Calculated properties

tetragonal Mg<sub>2</sub>MnO<sub>4</sub> in P4<sub>1</sub>22 was studied in r2SCAN, where its maximum local magnetic moment equals 2.50 Bohr magnetons, its spontaneous magnetization equals 0.00 T and its energy of the lowest non-ferromagnetic order relative to the ferromagnetic state equals -1 meV per magnetic atom.